Calculations on SmScS3 [Pnma] with HSE06+D3 yield a volume per atom of 20 Å^3/atom.

With r2SCAN meta-GGA, we obtain for the Zr2Sc2YN5(10-17) surface [R-3m, No. 166] a surface energy per unit area of 1.7 J m-2.

Calculations on the (11-20) surface of HfTe [P-6m2] with r2SCAN meta-GGA yield a vacuum work function of 3.5 eV.

Calculations on the (310) surface of Fe3Ni [P4/mmm] with r2SCAN meta-GGA yield a surface energy per unit area of 2.6 J m-2.